| compound | case | method | remark | log₁₀(k_−1/s⁻¹), reverse step, per site with θ = 1 for each reacting adsorbate, T = 300 °C |
|---|---|---|---|---|
| surface step Si(CH3)(CHCH2)* → SiCHCH2* + CH3* on aluminum/copper-terminated θ-CuAl2(101) | - | harmonic transition-state theory on RPBE//rev-vdW-DF2 | - | 3.4 |
| SiH3SiH2SiH2–H bond-breaking step Si3H8* → SiH3SiH2SiH2* + H* on Si-terminated t-MoSi2(112) with 1.8 C6H6 nm⁻² preadsorbed | periodic surface cell of 1.65 square nanometres | harmonic transition-state theory on RPBE//rev-vdW-DF2 | an adsorbed state may be short-lived | 1.4 |
| the reaction SiH2Cl2* → SiH2Cl* + Cl* on Si-terminated PtSi(011) (axes b < a < c) precovered with 5.1 F per nm² | 1.58 nm² cell | harmonic transition-state theory on optB88-vdW//rev-vdW-DF2 | the same calculation in rev-vdW-DF2 missed its lab check on clean surfaces' barriers; the surface itself rearranges; the layer rearranges into a higher form than its reference, and a lower one may exist | 2.7 |
| CH3C* dissociation into CH3* and C* on the Al/Co-terminated CoAl(110) surface | - | harmonic transition-state theory on r2SCAN+rVV10//rev-vdW-DF2 | the same calculation in rev-vdW-DF2 missed its lab check on barriers; the slab's lower magnetic state isn't used | 1.5 |
| reaction Ru(C2H5)Cp(CO)2* → Ru(cyclo[CCHCHCHCH])(C2H5)(CO)2* + H* on Ru(10-15) | - | harmonic transition-state theory on rev-vdW-DF2 | this method missed its lab check on barriers; an adsorbate's ring lies on the surface, and has nearly left its metal | -5.5 |
| the reaction N2H4* → 2 NH2* on Rh(111) precovered with 11.9 F per nm² | 1.01 nm² cell | harmonic transition-state theory on RPBE//rev-vdW-DF2 | the layer rearranges into a higher form than its reference, and a lower one may exist | 3.0 |
| the reaction SiH2I2* → SiHI2* + H* on Ru/Si-terminated CsCl-type RuSi(110) precovered with 5.1 I per nm² | 0.97 nm² cell | harmonic transition-state theory on rev-vdW-DF2 | this method missed its lab check on clean surfaces' barriers; the layer rearranges into a higher form than its reference, and a lower one may exist | 7.7 |
| the reaction IrCp(CO)2* → Ir(cyclo[CCHCHCHCH])(CO)2* + H* on Ir(211) | - | harmonic transition-state theory on rev-vdW-DF2 | this method missed its lab check on barriers; an adsorbate's ring lies on the surface, and has nearly left its metal; it probably has a faster way to split | 0.5 |